[r²SCAN+D3(BJ)+SOC] La₂AgAuSi₂ (space group C2/m) (remark: doubtful: it includes the strain energy of another functional's geometry): energy of mixing from LaAuSi and LaAgSi in the P63/mmc structure = 4.042 meV/atom